First-principles data

crystal & symmetry & method & remark & spin-summed Fermi surface area [Å⁻²] & average Fermi velocity [×10⁵ m/s] & density of states at the Fermi level [states/(eV atom)] \\
\hline
GaPtSc & Pnma, orthorhombic & PBEsol & not checked against measurements & 23.1 & 5.72 & 0.456 \\